First-principles data

Calculations on TaVMn2Ir2Al2 (space group P-4m2) with r2SCAN meta-GGA yield a L* of 81, an a* coordinate in CIELAB color space of 2, a yellowness (b*) of -1 and a CIE 1976 a,b chroma of 2.
With r2SCAN meta-GGA, we obtain for Ca2Rh5Ga2Sb (space group P4/mbm, No. 127) a L* of 78, an a* coordinate in CIELAB color space of 2, a yellowness (b*) of 11 and a CIE 1976 a,b chroma of 11.
With r2SCAN meta-GGA, we obtain for Cu3Al (space group Immm, No. 71) a L* of 78, an a* coordinate in CIELAB color space of 29, a yellowness (b*) of 3 and a CIE 1976 a,b chroma of 29.
With r2SCAN meta-GGA, we obtain for Y6Pd5Ga (space group Cmmm, No. 65) a L* of 72, an a* coordinate in CIELAB color space of 4, a yellowness (b*) of 16 and a CIE 1976 a,b chroma of 16.
Calculations on TiNbTe4 (space group P2/m, No. 10) with r²SCAN+rVV10 yield a L* of 64, an a* coordinate in CIELAB color space of -4, a yellowness (b*) of 0.00 and a CIE 1976 a,b chroma of 4.
With r²SCAN+rVV10, we obtain for La5AsS4 (space group I4/mmm, No. 139) a L* of 48, an a* coordinate in CIELAB color space of 10, a yellowness (b*) of -9 and a CIE 1976 a,b chroma of 13.
Calculations on Y2PtAl6 (space group P-3m1, No. 164) with r2SCAN meta-GGA yield a L* of 81, an a* coordinate in CIELAB color space of -1, a yellowness (b*) of 3 and a CIE 1976 a,b chroma of 3.
Calculations on Ba3Ag2In (space group Cmmm, No. 65) with r2SCAN meta-GGA yield a L* of 68, an a* coordinate in CIELAB color space of 5, a yellowness (b*) of -11 and a CIE 1976 a,b chroma of 12.
With r2SCAN meta-GGA, we obtain for LaCu4 (space group I4/mmm) a L* of 80, an a* coordinate in CIELAB color space of 2, a yellowness (b*) of 5 and a CIE 1976 a,b chroma of 6.
Calculations on Ca2YMgO (space group P4/mmm, No. 123) with r2SCAN meta-GGA yield a L* of 74, an a* coordinate in CIELAB color space of -1, a yellowness (b*) of -2 and a CIE 1976 a,b chroma of 2.
With r2SCAN meta-GGA, we obtain for TiMoB2 (space group Pmc21) a L* of 77, an a* coordinate in CIELAB color space of 2, a yellowness (b*) of 5 and a CIE 1976 a,b chroma of 5.
With r2SCAN meta-GGA, we obtain for Rh2GaP (space group P2_1/c, No. 14) a L* of 75, an a* coordinate in CIELAB color space of 0.00, a yellowness (b*) of 1 and a CIE 1976 a,b chroma of 1.